First-principles data

r2SCAN run on BaSe2S in P-42_1m finished: E_form = -1.22 eV/atom